Re on Al's site in wurtzite AlN (space group P63mc) (net spin 2 μB at charge +2 and 1 μB at charge +1) was studied in DD-r²SCAN (remark: such values missed their lab check), where its structural relaxation energy of the q = +2 state from the atomic positions of the q = +1 state equals 0.78 eV, its Huang–Rhys factor S for relaxation in charge state +2 from the geometry of charge state +1 equals 21, its effective phonon energy at charge +2, +2/+1 configuration coordinate equals 30 meV, its structural relaxation energy of the q = +1 state from the atomic positions of the q = +2 state equals 0.78 eV, its Huang–Rhys factor S for relaxation in charge state +1 from the geometry of charge state +2 equals 21 and its effective phonon energy at charge +1, +2/+1 configuration coordinate equals 31 meV. Within DD-r²SCAN, Ir on Zr's site in monoclinic ZrO2 (space group P21/c) (net spin 2 μB at charge +1 and 1 μB at charge 0) (remark: the spin is unsure; such values missed their lab check) is found to have a structural relaxation energy of the q = +1 state from the atomic positions of the q = 0 state of 0.86 eV, a Huang–Rhys factor S for relaxation in charge state +1 from the geometry of charge state 0 of 16, an effective phonon energy at charge +1, +1/0 configuration coordinate of 45 meV, a structural relaxation energy of the q = 0 state from the atomic positions of the q = +1 state of 0.89 eV, a Huang–Rhys factor S for relaxation in charge state 0 from the geometry of charge state +1 of 18 and an effective phonon energy at charge 0, +1/0 configuration coordinate of 43 meV.